DFT results

| Formula | Space group | Case | Theory | Remark | Result | experiment |
|---|---|---|---|---|---|---|
| cubic zinc selenide | - | based on the r2SCAN crystal structure | DFT-HSE06 | on the structure from r²SCAN, of the electrons alone, at long wavelengths | refractive index 2.46; birefringence 0.000 | refractive index 2.66 (at 588 nm) |
| orthorhombic indium(I) iodide | Cmcm | - | DFT-PBE | - | static permittivity 41.8 | static permittivity 25.7 |